| compound | space group | case | functional | density of states within about 0.4 eV of the Fermi level [states/eV per atom] |
|---|---|---|---|---|
| tetragonal Ca2Ni4CuGe3 | P-4m2 | - | DFT (LDA) | 0.637 |
| cubic PdAl | P2_13 | germanium-for-palladium substitution, 1-in-16 replacement | rVV10 | 0.218 |